DFT results

At the HSE06 hybrid DFT level, Hf₂OsAl₃ (space group P6₃/mmc) shows a ΔE_f of -0.65 eV atom⁻¹.

According to BEEF-vdW, Ba₃PbS₄ (space group P4/mmm) has a ΔE_f of -1.85 eV atom⁻¹.

According to optPBE-vdW, Mg₂Nb₂Sc (space group I4/mmm) has a ΔE_f of 0.15 eV atom⁻¹.

At the r2SCAN meta-GGA level, Cd₄MnPd₅ (space group P4/mmm) (remark: not the ground state) shows a ΔE_f of -0.47 eV atom⁻¹.

At the DFT (PBEsol) level, Li₂CP₂ (space group I4/mmm) shows a ΔE_f of 0.04 eV atom⁻¹.

According to rev-vdW-DF2, PtNO2F6 (space group Cmmm) has a ΔE_f of -1.02 eV atom⁻¹.

At the HSE06 hybrid DFT level, AgLuTe₂ (space group R3̄m) shows a ΔE_f of -1.00 eV atom⁻¹.

According to DFT (PBEsol), Fe₃Co₄Ni₅ (space group Pmm2) has a ΔE_f of -0.04 eV atom⁻¹.

At the N12 level, Mn2Fe3Pt2Ni3 (space group P4/mmm) (remark: not the ground state; doubtful: it includes the strain energy of another functional's geometry) shows a ΔE_f of -0.03 eV atom⁻¹.

According to r2SCAN meta-GGA, Cu₂Ge₂SSe₃ (space group Cmmm) has a ΔE_f of -0.10 eV atom⁻¹.

According to r2SCAN meta-GGA, BaGdO₆I (space group P312) has a ΔE_f of -2.12 eV atom⁻¹.

According to PET-MAD-S 1.6 (machine-learned potential), Pd7Tl (space group Fm-3m) has a ΔE_f of -0.10 eV atom⁻¹.